{"formula": "the reaction Mo((CH3)3CN)2(N(CH3)2)2* → Mo((CH3)3CN)(N(CH3)2)2* + (CH3)3CN* on Si-terminated tetragonal MoSi2(112) precovered with 19.4 Mo per nm²", "case": "1.65 nm² cell", "xc": "optB88-vdW//rev-vdW-DF2", "remark": "the same calculation in rev-vdW-DF2 missed its lab check on clean surfaces' barriers; the clean surface was searched harder than the layer; only an estimate, as no saddle converged; the clean surface's value is doubtful", "transition-state energy relative to that on the clean surface, both referenced to the gas phase [eV]": -4.31}
{"formula": "N_O near the SiO2/GaN polar-face interfaces", "case": "Ga-face (0001) GaN/a-SiO2 interface 1, site 5.8 Å into the SiO2, bonded to 2 Si", "xc": "HSE06", "remark": "one site in one model", "spin-only total magnetic moment of the supercell, charge state -1 [μB]": 0.00, "nearest-neighbour distance of the N atom (N–Si), q = -1 [Å]": 1.613, "atomic charge of N in the intrinsic atomic orbital basis, charge state -1 [e]": -1.24}
{"formula": "Q³ α-cristobalite SiO2(101) surface (4.9 SiOH nm⁻²)", "case": "band of the O-H stretch of weakly hydrogen-bonded OH bonded to Si (the lower in wavenumber of 2 such; one mode per cell) at the reacting site before the step O-H* + Ru(EtCp)(dmpd) → O-Ru(dmpd)* + EtCpH (dmpd = 2,4-dimethylpentadienyl), 1.6 nm² supercell", "xc": "r2SCAN+rVV10", "remark": "such values missed their lab check in r2SCAN+rVV10", "harmonic vibrational wavenumber ν̃ [1/cm]": 3697, "harmonic band position after H → D exchange [1/cm]": 2693}
{"formula": "GaN", "case": "Nb dopant on a Ga site, charge 0, spin 1, about C3v symmetry, nucleus: N with 3 Ga at 1.93 Å and 1 Nb at 2.16 Å, 2.16 Å from the atom with the most spin", "xc": "HSE06", "¹⁴N principal hyperfine coupling constant (smallest in magnitude) [MHz]": -2.53, "¹⁴N HFC principal value A_ii (second largest in magnitude) [MHz]": -2.53, "largest-magnitude principal value of the ¹⁴N hyperfine tensor [MHz]": -4.62, "core spin-polarisation contribution to the ¹⁴N Fermi contact term [MHz]": -0.29}